First-principles data

When Fe migration by the interstitial mechanism in Ta [P42/mnm] is calculated with RPBE on r2SCAN geometries (remark: not checked against measurements; activation energies built on it missed their lab check), the migration barrier (in all three dimensions) is 1.21 eV. We ran r2SCAN+rVV10 on I adsorbed on clean Rh(111), coverage 8.0 nm⁻² (0.75 nm² cell) (remark: r2SCAN+rVV10's magnetism here may be an artefact; this method missed its lab check on level shifts) and found that its work function is 4.42 eV and its change in work function from the unmodified surface is -0.82 eV. When an ordered monolayer of the alcohol C12H26O (R-OH → RO* + H*, R = dodecyl, H* on a surface anion) on bare tetragonal SrTiO3(001), TiO2-ended (4.95 molecules per nm², 3 per cell) is calculated with optB88-vdW on rev-vdW-DF2 geometries (remark: this kind of calculation missed its lab check; such changes were mostly too negative; protons moved, so the layer isn't quite the equation's product), the change in work function on coating (the step in the vacuum level, with no band bending) is -1.17 eV. When an O atom (bonded to 1 In and 3 Zn; 3.57 Å from the defect) at interstitial H (charge +1; as a hydroxyl; nearest metals Zn at 2.2 Å, Zn at 2.3 Å, Zn at 2.5 Å, Zn at 2.7 Å and Zn at 2.7 Å) in amorphous oxide of In and Zn in the atomic ratio 1:3 is calculated with DFT (r2SCAN) (remark: such values missed their lab check; a learned potential made the glass), the quadrupole coupling C_Q of ¹⁷O is 0.79 MHz and the field-gradient asymmetry η is 0.24. We ran DD-RSH-CAM on Ta on Si's site in zinc-blende GeSi [F-43m] (remark: spin-orbit coupling matters here, and is left out; less sure for a partly filled d or f shell) and found that its transition level above valence band (0/-1) is 0.61 eV and its transition level below conduction band (0/-1) is 0.40 eV. When the aqueous cleavage of the Si-O bond of Si-OH at a corner of the cage Si4O6, whose other corners bear H (a cluster model of SiO2) by acid hydrolysis with H3O⁺ (3 further explicit waters, etchant at 1 mol/L, associative path) is calculated with ωB97M-V/C-PCM//B3LYP-D4 (remark: this method missed its lab check; probably too high, as the hydronium must stay beside the bond), the Gibbs energy of the reactant complex relative to the separated reactants (25 °C) is 36.7 kJ/mol, the Gibbs energy of the first transition state relative to the separated reactants (Si-O forms, 25 °C) is 77.5 kJ/mol, the Gibbs energy of the first intermediate relative to the separated reactants (adduct, 25 °C) is 73.4 kJ/mol, the Gibbs energy of the second transition state relative to the separated reactants (H transfer, 25 °C) is 79.1 kJ/mol, the Gibbs energy of the second intermediate relative to the separated reactants (adduct, 25 °C) is 71.6 kJ/mol and the Gibbs energy of the third transition state relative to the separated reactants (H transfer, 25 °C) is 83.5 kJ/mol. When an In atom (bonded to 5 O; to 7 O without the defect; 2.63 Å from the defect) at an O vacancy (charge +2; the missing O was bonded to 2 In, 1 Ga and 1 Zn; nearest metals In at 2.0 Å, Ga at 2.1 Å, In at 2.6 Å, Zn at 2.8 Å and Zn at 3.2 Å) in amorphous phase of In-Ga-Zn-O with 3:1:2 cation stoichiometry is calculated with DFT (r2SCAN) (remark: not checked against measurements; a learned potential made the glass; includes a lasting rearrangement of the glass; without the cell's charged background, about 0.2 eV higher per unit of positive charge; with the core hole its sign may differ), the initial-state In 1s binding-energy shift (relative to its element's mean in the defect-free film) is 0.30 eV and the initial-state In 1s binding-energy shift (relative to the same atom without the defect) is 0.17 eV. When the reaction SH* → S* + H* (decomposition of an adsorbed fragment; the group's H moves to a surface As atom that is three or more bonds from its site, and its S atom bonds to a surface In atom that is two bonds from its site) at two bonded surface atoms (In-SH and As-H) on otherwise clean InAs(110) surface (1.57 nm² cell) is calculated with r2SCAN+rVV10, the zero-point correction to the activation barrier is -0.04 eV and the zero-point correction to the reaction energy is -0.02 eV. We ran G0W0@ωB97X-D3(BJ)//ωB97X-D3(BJ) on gaseous MoCl5(NHMe) (name: pentachloro(methylamido)molybdenum) (remark: not checked against measurements) and found that its binding energy of occupied level 19 (counted from the highest, with levels of like energy grouped) is 25.1 eV and its binding energy of occupied level 20 (counted from the highest, with levels of like energy grouped) is 28.6 eV. We ran HSE06//r2SCAN+rVV10 on β-Si3N4(0001) with 6.0 OH and 6.0 NH per nm², after adsorbing 4.0 HCl per nm² (1.50 nm² cell) (remark: a rebuilt layer, which a real surface needn't reach; the starting surface has a lower form) and found that its shift of the vacuum level from the unmodified surface (against the potential deep in the slab) is 0.19 eV. When the gas-phase ion-pair formation e⁻ + CoH(iPr-amd) → Co(iPr-amd)⁺ + H⁻ + e⁻ (iPr-amd: N,N'-diisopropylacetamidinato) is calculated with PBE0-D3(BJ)//ωB97X-D3(BJ) (remark: not checked against measurements), the thermochemical threshold energy at 0 K is 8.18 eV. We ran DFT (r2SCAN) on vacancy-assisted Ir migration in cubic zirconium(III) nitride [Fm3̄m, no. 225] (on N's site, paired with a vacancy of N) and found that its Bader charge of Ir (in the lowest state) is -1.97 e, its magnetic moment of Ir (in the lowest state) is 0 μB, its relaxation volume (in the lowest state) is 17.3 Å³ and its shortest Ir-Zr distance (in the lowest state) is 2.47 Å. When an O vacancy near the interface of amorphous SiO2 on amorphous InGaZnO4 (6.4 Å into the amorphous InGaZnO4 from interface 1) is calculated with TASK (remark: one site in one model; one charge is only metastable; the defect moves or rebonds away from this site; a lower structure may be missing; the same calculation in HSE06 missed its lab check), the transition level above valence band of amorphous InGaZnO4 (+2/+1) is 3.56 eV. We ran ωB97X-D3(BJ) on the transition state of the gas-phase insertion SiCl(CH3)3 + GeH2 → CH3GeH2SiCl(CH3)CH3 (singlet path) and found that its magnitude of the imaginary frequency is 276 cm-1 and its total Hirshfeld charge on the first reactant's atoms is 0.00 e. When the aqueous equilibrium [Zr(C2H3O2)2(OH)2(H2O)] ⇌ [Zr(C2H3O2)2(OH)3]⁻ + H⁺ (ligand, in any protonation state: acetate) is calculated with ωB97M-V/C-PCM//B3LYP-D4 with no outer waters and a literature proton hydration energy (remark: the same calculation in ωB97M-V/SMD missed its lab check), the pKa at 25 °C is 4.2. When a single substitutional Sc impurity in the surface plane of Cu(110) is calculated with RPBE on rescaled rev-vdW-DF2 geometries (remark: the same calculation in rev-vdW-DF2 missed its lab check on pure metals), the substitution energy (Sc taken from solid Sc, Cu returned to solid Cu) is -0.50 eV and the segregation energy (from the like site 3.7 Å deep, negative if this site is favored) is -0.37 eV.